crystal & space group & case & method & remark & result \\
\hline
amorphous indium zinc oxide with an atomic In:Zn ratio of 5:1 & - & In atom (bonded to 6 O; to 5 O without the defect; 3.65 Å from the defect) at an O vacancy (charge +2; the missing O was bonded to 4 In; nearest metals In at 1.8 Å, In at 2.4 Å, In at 2.9 Å, In at 3.0 Å and Zn at 3.2 Å) & HSE06 on r2SCAN geometries & such values missed their lab check, which had only other elements; a learned potential made the glass & ¹¹⁵In quadrupolar coupling constant C_Q -267 MHz \\
wurtzite AlN & P63mc & Tc on Al's site, net spin 2 μB at charge +2 and 1 μB at charge +1 & HISS & this method missed its lab check & (1+/2+) thermodynamic transition level above the valence band edge 2.13 eV; (1+/2+) thermodynamic transition level below the conduction band edge 4.48 eV \\
AlSb:Te (F-43m, N_Te = 5.4×10²⁰ cm⁻³, 3.12% of Sb sites) & - & periodically arranged neutral impurities, cell dimensions from r2SCAN+rVV10 for the undoped crystal, no spin-orbit interaction & LAK on r2SCAN geometries & the same calculation in HSE06 missed its lab check; the sampled k-points may miss some valleys & Fermi level relative to the valence band maximum 1.822 eV; optical effective mass of the conduction electrons 0.428 m0; unscreened Drude plasma energy 1.31 eV \\
stepped Al(100) surface with a single Pt adatom at a close-packed step & - & - & DFT (PBEsol) & the same calculation in r2SCAN+rVV10 missed its lab check on metal adatoms & adatom adsorption energy at the lower step edge, referenced to the isolated atom (negative if bound) -7.911 eV \\
BAs (space group F-43m) doped with Si to 2.3×10²¹ cm⁻³ (6.25% substitution of B) & - & periodic neutral impurities, r2SCAN lattice of the undoped host, spin-orbit coupling neglected & HSE06 on r2SCAN geometries & this method missed its lab check & optical effective mass m*_opt from rigidly filling the undoped host's conduction band with as many electrons 0.392 m0; unscreened ħω_p (undoped host, rigid bands, same electron concentration) 2.83 eV \\
Y-doped wurtzite AlN with Y on 8.33% of cation sites & - & 0% biaxially strained (0001) film, disorder represented by a single Al44Y4N48 SQS, concerted polarization flip through the flat-layered hexagonal structure & r2SCAN+rVV10 & this method missed its lab check; real films switch at far lower fields & intrinsic switching field from the maximum slope of the energy path, forward 34.9 MV/cm; theoretical intrinsic coercivity from the steepest slope of the polarization-reversal path, backward 34.8 MV/cm \\
initially bare Ru(0001), then modified (added N: 1.3 per nm²) & - & recoil ejection of N from the surface, kick along the outward normal to the N atom, which has 3 N-Ru bonds to the surface and is outermost, 0.76 nm² cell at 0 K & DFT (r2SCAN) & this method missed its lab check on differences between elements' cohesive energies & frozen-geometry removal energy E_rem of neutral N 6.24 eV \\
clean rhodium (111) surface & - & ordered monolayer of the amine C8H19N (R-NH2 → RNH2*, R = octyl), 4.6 × 10¹⁴ molecules/cm², 2 per cell & r2SCAN+rVV10 on rev-vdW-DF2 geometries & not checked against measurements & per-molecule reaction energy ΔE_r (from the uncoated surface and gaseous reactant, ΔE_r < 0 favorable) -1.74 eV; WF of the uncoated surface 5.25 eV \\
N vacancy plus F close to the interface between Si3N4 and a polar face of GaN & - & a-Si3N4/GaN(0001) Ga-face, interface 1, 1.2 Å into the a-Si3N4 & DFT (r2SCAN) & one site in one model; not checked against measurements & F binding energy (positive if bound) relative to interstitial F 4.7 Å into amorphous Si3N4, Fermi level at the VBM of GaN 4.14 eV; F binding energy (positive if bound) relative to interstitial F 4.7 Å into amorphous Si3N4, Fermi level at mid-gap of GaN 2.27 eV; energy gained by binding F, relative to interstitial F 4.7 Å into a-Si3N4, for E_F at the GaN conduction-band edge 0.93 eV \\
gaseous TaCl4(OMe) & - & name: tetrachloro(methoxo)tantalum & G0W0@ωB97X-D3(BJ)//ωB97X-D3(BJ) & not checked against measurements & binding energy of occupied level 13 counted down from the HOMO, degenerate levels counted once 24.5 eV; binding energy of occupied level 14 counted down from the HOMO, degenerate levels counted once 25.1 eV; binding energy of occupied level 15 counted down from the HOMO, degenerate levels counted once 31.6 eV \\
Si0.5Ge0.5(100) with all dimers as OH–Si–Ge–H, alternating in orientation along the row & - & F atom (bonded to B; one of 3 alike) of intact adsorbed BF3, θ = 0.82 nm⁻² & r2SCAN ΔSCF on r2SCAN+rVV10 geometries & its lab check passed, but had no case like this; one random arrangement of the alloy & F 1s binding energy (referenced to the vacuum level of the adsorbate-free surface, calibrated to one measured line) 690.67 eV \\
amorphous phase of Al2O3 & - & one triplet O2 molecule & rev-vdW-DF2 on r2SCAN+rVV10 geometries & not checked against measurements; a learned potential made the glass; the search can miss sites where the gas takes an electron or reacts & E_sol (most stable site, vs. free gas, < 0 if bound, median of 5 cells) 0.64 eV \\
reaction Ir(EtCp)(CO)2* → Ir(EtCp)(CO)* + CO* on Ir(111) precovered with 5.6 CO per nm² & - & in-plane cell area 1.61 nm² & RPBE//rev-vdW-DF2 & it binds differently on the clean surface & ΔE_a,app (covered − clean), with gas-phase reference states 2.07 eV \\
MgZnO2 (Pmc21) with Mo replacing 12.5% of the Mg atoms, i.e. 2.6×10²¹ Mo atoms per cm³ & - & ordered alloy, periodic array of neutral dopants, at the undoped r2SCAN lattice, site symmetry 1, no spin-orbit coupling & HSE06 on r2SCAN geometries & not checked against measurements; the host is distorted throughout the cell; another form is close in energy, and other methods may prefer it & theoretical doped-supercell band gap (filled to empty bands, sampled k-points) 1.604 eV \\
monolayer AgLaP2Se6 in the CuInP2S6 structure & - & dipole-down state, relaxation started from a polar geometry & DFT (PBEsol) & not checked against measurements & energy of the valence band top measured from the vacuum level above -5.835 eV; E_CBM − E_vac (top side) -4.213 eV \\
bare W(110) surface & - & C atom (bonded to H and 2 C, and to 2 W of the surface; C-C 1.45 to 1.47 Å, C-surface W 2.37 to 2.52 Å) of intact adsorbed benzotriazole, θ = 0.88 nm⁻² & r2SCAN on r2SCAN+rVV10 geometries & - & net Bader charge of the carbon atom in the ground state -0.30 e; C Bader charge (core-hole state, incl. hole charge) -1.22 e; Bader electron gain ΔN of the adsorbate in response to core ionization (overestimates the transferred charge) 0.82 \\
the aqueous cleavage of the Si-N bond of Si(NHSiH3)2(OH)-NHSiH3 (a cluster model of silicon nitride) by water (helped by acetic acid) & - & 3 further explicit waters, etchant at 1 mol/L, associative path & ωB97M-V/SMD//B3LYP-D4 & this method missed its lab check; in ωB97M-V/SMD it lies below a neighboring minimum, so is no barrier from that side & ΔG(isolated reactants → transition state 2) for cleavage of the Si–N bond at 25 °C 24.5 kJ/mol \\
hydroxylated (001) surface of anatase TiO2 with 4.7 terminal OH groups per nm² & - & surface Ti atom (bonded to 6 O; 1.5 Å below the adsorbate-free surface's top heavy atom) beside intact adsorbed MoO2Cl2, θ = 0.78 nm⁻² & r2SCAN on r2SCAN+rVV10 geometries & the real surface's full reconstruction is left out & net Bader charge of the titanium atom in the ground state 2.34 e; Ti Bader charge (core-hole state, incl. hole charge) 2.14 e \\
In-Ga-Zn oxide (amorphous, 1:3:6 metal atomic ratio) & - & H atom (neighbours Zn at 1.61 Å (which has 3 O), Zn at 1.80 Å (4 O); nearest O at 2.60 and 2.74 Å) at an O vacancy with one H 2.5 Å away (charge -1; as H on metal; the missing O was bonded to 1 Ga and 2 Zn; the metals nearest to the vacant site are Zn at 1.3 Å, Ga at 1.7 Å, Ga at 2.8 Å, Zn at 2.9 Å and Zn at 3.4 Å) & DFT (r2SCAN) & such values missed their lab check, which had only other elements; a learned potential made the glass; metals trap two of the electrons, and in HSE06 such forms are almost never as stable as charge +1 & ²H QCC (C_Q) 0.050 MHz; EFG asymmetry parameter η 0.71 \\
gaseous Al(CH3)Cl2 & - & N2 bath gas at 100 Pa, reactant at 10 Pa & unimolecular rate theory on r2SCAN-D4//PBE0-D3(BJ) & the same calculation in ωB97M-V missed its lab check on main-group rates & log10 of an upper bound on the summed rates of all one-step unimolecular decomposition channels in s⁻¹ at 100 °C -27.7 \\
Ge-N bond-breaking reaction in wet etching of an oxidized germanium nitride surface (modeled as the cluster GeF3-NHGe(OH)3) by aqueous OH⁻ & - & 3 added explicit waters, c(etchant) = 1 mol/L, along the associative path & ωB97M-V/SMD//B3LYP-D4 & this method missed its lab check & electronic energy of the fourth TS, with 2 H atoms transferred, relative to separated reactants -155.3 kJ/mol; electronic energy change from the separate reactants to the fourth intermediate (adduct) -225.6 kJ/mol; E_el(TS5, Ge–N cleavage) − E_el(separated reactants) -196.7 kJ/mol; electronic energy ΔE of the product complex referenced to the free reactants -209.7 kJ/mol \\
trimethylsilylated α-cristobalite SiO2(101) (2.4 OSiMe3/nm², 2.4 OH/nm²) & - & F atom (in a molecule with no bond to the surface; bonded to Cl) of intact adsorbed ClF3, θ = 0.61 nm⁻² & HSE06 ΔSCF on r2SCAN+rVV10 geometries & not checked against measurements; one of several forms of this termination; at best metastable, as a reacted form is lower; less sure, as electrons probably drifted into a level that the hole pulls down; a charge-transfer final state, so the main line may lie higher & F 1s core-electron binding energy shift (ΔCEBE) from F attached to Cl by a bond of 1.61 Å in gaseous ClF3 -2.53 eV \\
amorphous phase of La2Hf2O7 & - & reaction La-O + HCl → La-Cl + H-O of one molecule with one La-O bond, search over bonds of this kind, lowest result & PBE0-D3(BJ) on r2SCAN+rVV10 geometries & the same calculation in r2SCAN+rVV10 missed its lab check on reaction energies; a learned potential made the glass; the search is unsure in glasses with a metal; the attacked bond doesn't fully break; the energy may include a settling of the glass & net reaction energy E_rxn (reference: molecule in vacuum and empty glass matrix, negative values favorable) -2.44 eV \\
C-site vacancy in the interface region of SiO2 on a 4H-SiC(1-100) substrate & - & on the 4H-SiC side, 5.6 Å from interface 1, site with 4 Si nearest neighbors & hybrid DFT (HSE06) & one site in one model; this method missed its lab check & thermodynamic charge-state transition energy (-1/-2) measured from the valence band top of 4H-SiC 2.74 eV; E_CBM − ε(-1/-2) in 4H-SiC 0.39 eV; (-1/-2) charge transition level above the VBM of amorphous SiO2 4.90 eV; trap depth below the conduction band of amorphous SiO2, -1/-2 transition 2.57 eV \\
SiO2/strained-Si0.75Ge0.25(110) (in-plane lattice constant of Si) & - & O atom (bonded to 1 P at 1.59 Å and 1 Si at 1.60 Å with an angle of 159°; bonded to the added P; 3.9 Å into the amorphous SiO2 from the interface) at a Si dangling bond (backed by three O) with P in place of the Si (charge 0; 4.3 Å into the amorphous SiO2 from the interface) in a stack & PBEsol ΔSCF on HSE06 geometries & atoms' shifts narrowly missed their lab check; one small model of the interface & ΔBE (O 1s, same atom, with defect minus without) 0.01 eV; ΔE_B^initial(O 1s) vs. the same atom without the defect 0.28 eV; core-hole screening contribution to the O 1s shift with respect to the same atom in the absence of the defect -0.27 eV \\
orthorhombic (Pca2_1) Hf0.5Zr0.5O2(001) ferroelectric capacitor with W(110) electrodes at zero bias & - & 8 cation layers, chemically ordered alloy, -1% biaxial epitaxial strain, body-centered cubic W strained into lattice match with the film, sharp-interface monodomain model, P relative to Fm-3m fluorite & LDA on r2SCAN+rVV10 geometries & the same calculation in r2SCAN+rVV10 missed its lab check; includes any change in the interface's bonding & ΔΦ_B for electrons (P away from electrode − P toward electrode) -0.36 eV \\
pristine wurtzite ZnO(10-10) & - & etch step CF3I(g) → CF3 (on 1 O) + I (on 2 Zn) (CF3I breaking its C-I bond), simulation cell of 1.34 nm² & r2SCAN+rVV10 & not checked against measurements & E_ads = E(surface + reactant) − E(surface) − E(reactant) -0.92 eV; reaction energy from separated reactants to product -3.09 eV \\
BP (space group F-43m) doped with S to 2.7×10²¹ cm⁻³ (6.25% substitution of P) & - & periodic neutral impurities, r2SCAN lattice of the undoped host, spin-orbit coupling neglected & TASK on r2SCAN geometries & not checked against measurements & number of free electrons per dopant atom 1 \\
tetragonal dititanium nitride (Ti2N) & No. 136 & yttrium diffusion by exchange with a vacancy, substitutional on the Ti site, paired with V_Ti & DFT (r2SCAN) & - & magnetic moment of Y at the transition state 0 μB; defect relaxation volume in the saddle-point configuration 8.2 Å³; minimum Y-N distance at the transition state 2.20 Å \\
elementary step SiF(CH3)2* + * → SiFCH3* + CH3* on Pt(111) & - & - & r2SCAN+rVV10//rev-vdW-DF2 & the same calculation in rev-vdW-DF2 missed its lab check & forward activation barrier from the adsorbed reactant 0.35 eV \\
amorphous In-Ga-Zn oxide (In:Ga:Zn = 2:3:1) & - & O atom (bonded to 2 In and 2 Ga; 2.79 Å from the defect) at an O vacancy (charge 0; the missing O was bonded to 1 In and 2 Ga; nearest metals In at 1.6 Å, Ga at 1.8 Å, Ga at 2.1 Å, In at 2.9 Å and In at 3.6 Å) & LAK on r2SCAN geometries & such values missed their lab check; a learned potential made the glass & electric quadrupole coupling constant C_Q of the O-17 nucleus -3.41 MHz \\
the reaction Ti(CH3)Cl3* → Ti(CH3)Cl2* + Cl* on Si-terminated C54-TiSi2(111) precovered with 17.6 H per nm² & - & 1.36 nm² cell & harmonic transition-state theory on r2SCAN+rVV10//rev-vdW-DF2 & the same calculation in rev-vdW-DF2 missed its lab check on clean surfaces' barriers; the surface itself rearranges; the layer rearranges into a higher form than its reference, and a lower one may exist; it may split as it lands; the layer has a lower arrangement that the search missed; the barrier may be far too high, as the path may not begin at the reactant's lowest pose; the saddle has no imaginary mode on a rigid slab; the search may have missed a lower arrangement of the layer; may include a further rebuilding of the surface; may be too fast, as any rise to the separated fragments isn't counted & log10 of the forward rate constant in s⁻¹ at 200 °C 2.0; log10 of the forward rate constant in s⁻¹ at 300 °C 4.1; log10 of the forward rate constant in s⁻¹ at 400 °C 5.7 \\